Calculated properties

CoTi10As5 (space group I422, No. 97) by r2SCAN meta-GGA → total magnetic moment per atom 0.00 μB/atom
Ba3P2O2S6 (space group P-3m1) by r2SCAN+rVV10 → conduction-band effective mass 0.53 m₀
Zn4Ca (space group Cmcm, No. 63) by r2SCAN meta-GGA → resistivity–mean free path product along the worst axis 13.5 ×10⁻¹⁶ Ω m²
Sn3InAu4Ba2 (space group P-4m2, No. 115) by r2SCAN meta-GGA → electron occupation of the 5p subshell per barium atom 6.0, occupied Ba 5p band center relative to the Fermi level -13.68 eV, electron occupation of the 5d subshell per gold atom 9.7, occupied Au 5d band center relative to the Fermi level -4.79 eV, electron occupation of the 5s subshell per indium atom 1.4, occupied In 5s band center relative to the Fermi level -5.32 eV
InPbLiBr4 (space group P21/m, No. 11) by r2SCAN+rVV10 → mean atoms-in-molecules (AIM) basin volume for Li 3.6 Å^3, mean atoms-in-molecules (AIM) basin volume for Pb 25.1 Å^3, mean atoms-in-molecules (AIM) basin volume for In 31.1 Å^3, mean atoms-in-molecules (AIM) basin volume for Br 37.8 Å^3
Zr2AgC (space group Cmcm) by r2SCAN meta-GGA → absorption cross section per unit volume of a small sphere in water from 400 to 700 nm 18 μm²/μm³, absorption cross section per unit volume of a small sphere in water from 700 to 1350 nm 5.8 μm²/μm³
Pt5Y2B (space group Cm, No. 8) by r2SCAN meta-GGA → g(EF) 0.21 per eV per atom
PdMnTeO6 (space group P-31c, No. 163) by r2SCAN+U → n-type DOS effective mass 8.6 m₀, effective DOS Nc (T = 300 K) 6.4e+20 per cm³, energy separation to the next conduction band of the same spin 0.00 eV, hole eff. mass 4.5 m₀, DOS effective mass m*_DOS (holes) 5.2 m₀, Nv at 300 K 3e+20 per cm³
Zn2Rh5Y2Sb (space group P4/mbm, No. 127) by r2SCAN meta-GGA → 450 nm reflectance 46 %, 550 nm reflectance 54 %, 633 nm reflectance 59 %, 650 nm reflectance 59 %
ScHf2Sn (space group Cmcm) by r2SCAN meta-GGA → volume 23.4 Å^3/atom
Pt3HfSc2Ge3 (space group Amm2, No. 38) by r2SCAN meta-GGA (remark: metallic, and in good metals electrons carry most of the heat) → Pugh's ductility index (B/G) 2.45, longitudinal sound velocity 4.66 km/s, transverse acoustic velocity 2.39 km/s, mean sound velocity vm 2.68 km/s, Debye temperature TD 311 K, lower limit of lattice thermal conductivity 0.80 W/(m K)
ZrInNiS3 (space group P-1, No. 2) by HSE06 hybrid DFT → calculated direct band gap 1.00 eV
RuAg3O4 (space group P-1, No. 2) by r2SCAN meta-GGA → energy above the ground-state hull 23 meV/atom, E_coh 3.82 eV/atom, ρ_calc 7.66 g/cm^3
AgAlBrCl3 (space group P1) by r2SCAN+rVV10 → n-type DOS effective mass 0.43 m₀, effective DOS Nc (T = 300 K) 7e+18 per cm³, energy separation to the next conduction band 1.92 eV, hole eff. mass 3.2 m₀, DOS effective mass m*_DOS (holes) 3.6 m₀, Nv at 300 K 1.7e+20 per cm³
VInI2F (space group P4/mmm, No. 123) by r2SCAN+U+rVV10 → formation enthalpy -1.21 eV/atom
Zn2AgTa (space group P4/mmm, No. 123) by r2SCAN meta-GGA → width of the energy range where the principal components of Re ε differ in sign 0.00 eV, average imaginary part of the interband relative permittivity (800–2500 nm) 30